Simulation summary

Within PBEsol on HSE06 geometries, an In-vacancy complex (V_Ge–In_Ge) in alpha-germanium (at the measured lattice, charge -2, spin 1/2, about C2h symmetry, nucleus: Ge with 3 Ge at 2.46 to 2.49 Å and 1 In at 2.83 Å, 3.74 Å from the atom with the most spin, mean of 2 alike) (remark: probably depends on the cell's size; sensitive to the k-mesh) is found to have a site spin magnetisation (Voronoi-cell integration) of 0.002 electrons. Within transition-state theory on rev-vdW-DF2//r2SCAN+rVV10, the reaction O-H* + InCp → O-In* + CpH (first ligand exchange) on hydroxylated α-Al2O3(0001), with 15.3 bridging OH per nm² (1.37 nm² cell) (remark: r2SCAN+rVV10 missed its lab check on barriers) is found to have a common logarithm of the reaction rate in s⁻¹ per open site under 1 Torr of reactant gas at 100 °C of -6.9, a common logarithm of the reaction rate in s⁻¹ per open site under 1 Torr of reactant gas at 200 °C of -5.1, a common logarithm of the reaction rate in s⁻¹ per open site under 1 Torr of reactant gas at 300 °C of -3.9, a common logarithm of the reaction rate in s⁻¹ per open site under 1 Torr of reactant gas at 400 °C of -3.0, a decadic logarithm of the unimolecular rate constant (s⁻¹) for reaction of the adsorbed complex at 100 °C of -1.5 and a decadic logarithm of the unimolecular rate constant (s⁻¹) for reaction of the adsorbed complex at 200 °C of 1.5. A C atom (bonded to H, 2 C and Zr; one of 5 alike) of intact adsorbed ZrCp(NMe2)3 on clean (111) surface of copper (coverage 0.67 per nm²) was studied in r2SCAN on r2SCAN+rVV10 geometries (remark: a charge-transfer final state, so the main line may lie higher), where its C Bader charge (core-hole state, incl. hole charge) equals -1.28 e and its increase in the adsorbate's Bader electron population with the core hole (an overestimate of the charge transfer) equals 0.71. Within DFT (r2SCAN), C on As's site next to O on As's site in zinc-blende AlAs in F-43m (charge 0, Cs symmetry, local vibrational mode: the 11th highest of 12 found about its light atoms, in a phonon gap) (remark: further local modes may be missing) is found to have a fractional contribution to the kinetic energy of the mode from one aluminum atom located 1.93 Å from the defect oxygen of 0.25, a KE(defect O)/KE(mode) of 0.12, a fraction of the mode's kinetic energy on an Al atom 1.94 Å from the defect's O (larger fraction of 2 such atoms) of 0.11, a mode kinetic energy fraction on Al at 1.94 Å from the defect O atom (lower value of 2 such neighbors) of 0.09, a mode kinetic energy fraction on the top contributor of 4 nearby As atoms of 0.08 and a fraction of the mode's kinetic energy on a nearby As atom (2nd largest contribution among 4 such atoms) of 0.07. Within HISS, Mg on Zn's site next to N on O's site in InGaZnO4 in P2/m (with its cations ordered, on the O site with 2 Ga + 2 Zn neighbours at a mean 1.99 Å, net spin 1 μB at charge +2 and 0 μB at charge +1, in a metastable form at charge +1) (remark: one charge is never the lowest (negative U); the pair isn't bound at some charges; such values missed their lab check) is found to have a ΔE_rel at q = +2, initial geometry q = +1 of 1.41 eV, a Huang–Rhys factor in charge state +2, starting from the geometry of charge state +1 of 33, a 1D effective phonon energy ħΩ, charge +2, +2/+1 CCD of 39 meV, a ΔE_rel at q = +1, initial geometry q = +2 of 1.45 eV, a Huang–Rhys factor in charge state +1, starting from the geometry of charge state +2 of 36 and a 1D effective phonon energy ħΩ, charge +1, +2/+1 CCD of 37 meV. Within rev-vdW-DF2, the reaction Ti(CH3)2Cp2(g) + 17 AlH(CH3)2(g) → Al3Ti(s) + 2 AlCp(g) + 12 Al(CH3)3(g) + 17/2 H2(g) (remark: this method missed its lab check, putting depositions too far uphill) is found to have an E_elec(products) − E_elec(reactants) of -5.95 eV, a ΔG at 200 °C with each gas at 1 bar of -7.04 eV, a ΔG at 300 °C with each gas at 1 bar of -7.32 eV and a ΔG at 400 °C with each gas at 1 bar of -7.59 eV. Within DFT (r2SCAN), Ge on Zr's site next to Sc on Zr's site in monoclinic ZrO2 in P21/c (charge -1) (remark: such values missed their lab check) is found to have an O 1s XPS binding energy shift from the pristine host (initial-state approximation, one atom 4.1 Å away from the defect center) of -0.33 eV. Within DFT (r2SCAN), vacancy-assisted Si migration in cubic AlIr in Pm-3m (on Ir's site, paired with a vacancy of Ir) (remark: this method missed its lab check; the ideal crystal is unstable in this method; an upper bound) is found to have a diffusion activation energy at constant vacancy concentration of 3.80 eV. An In atom (bonded to 6 O at 2.01 to 2.37 Å) in amorphous ternary oxide containing indium and gallium in a mole ratio of 3 to 1 (defect-free, quenched sample 6) was studied in r2SCAN with semicore states (remark: such values missed their lab check, which had only other elements; a learned potential made the glass), where its ¹¹⁵In C_Q equals -253 MHz. SiF4* → SiF3* + F* on Cl-precovered, Si-terminated NbSi2(10-12) (5.2 Cl/nm²) (1.53 nm² cell) was studied in harmonic transition-state theory on RPBE//rev-vdW-DF2, where its lg(k_rev/s⁻¹) at 300 °C, site-normalised, unit coverages equals -2.5 and its log10 of the reactive sticking probability at 300 °C, assuming no blocking by the layer equals -17.4. trigonal Al3Pd2 in P-3m1 (D513 structure, in tension along [10-10], other stresses relaxed) was studied in RPBE (remark: the same calculation in r2SCAN missed its lab check), where its ideal strength in tension (first peak of the true stress vs. strain curve) equals 12.4 GPa. Within DFT (r2SCAN), Si3Ge (P-4m2) with Zn on 6.25% of the Ge sites (7.5×10²⁰ cm⁻³) (ordered alloy, periodic array of neutral dopants, at the undoped r2SCAN lattice, no spin-orbit coupling) (remark: not checked against measurements) is found to have a theoretical bandgap of the undoped material of 0.553 eV.